Task: estimate the r2SCAN result for a tungsten-on-palladium substitution (next to 5 Pd and 5 Ti) in Pd5Ti3 in #123 (substitution level 1/20).
Answer: electronic density of states near the Fermi level (within about 0.4 eV) 0.796 states/eV per atom